Computed values

At the r2SCAN+rVV10 level, Y3Bi2Te (space group Immm) shows an ε″ (interband, 3 eV) of 11 and an ε″ (interband, 5 eV) of 9.3.

According to r2SCAN meta-GGA, ScZr2Al2 (space group #127) has an ε″ (interband, 0.5 eV) of 44, an ε″ (interband, 0.75 eV) of 32, an ε″ (interband, 1 eV) of 27, an ε″ (interband, 1.25 eV) of 25, an ε″ (interband, 1.5 eV) of 16 and an ε″ (interband, 2 eV) of 12.

According to r2SCAN meta-GGA, ordered MgGa0.8Al0.2 (space group #123) has an ε″ (interband, 3 eV) of 9.0 and an ε″ (interband, 5 eV) of 2.0.

According to r2SCAN meta-GGA, YGeSe (space group #139) has an ε″ (interband, 3 eV) of 6.7 and an ε″ (interband, 5 eV) of 8.8.

According to r2SCAN meta-GGA, La2Rh4Ge3 (space group #64) has an ε″ (interband, 3 eV) of 14 and an ε″ (interband, 5 eV) of 10.

According to r2SCAN meta-GGA, VMnFe (space group #156) has an ε″ (interband, 0.5 eV) of 67, an ε″ (interband, 0.75 eV) of 43, an ε″ (interband, 1 eV) of 28, an ε″ (interband, 1.25 eV) of 31, an ε″ (interband, 1.5 eV) of 33 and an ε″ (interband, 2 eV) of 27.

At the r2SCAN meta-GGA level, Ca2Rh3CuGe4 (space group P-4m2) shows an ε″ (interband, 3 eV) of 6.5 and an ε″ (interband, 5 eV) of 6.5.

At the r2SCAN meta-GGA level, Fe7Ni (space group Im-3m) shows an ε″ (interband, 3 eV) of 15 and an ε″ (interband, 5 eV) of 6.0.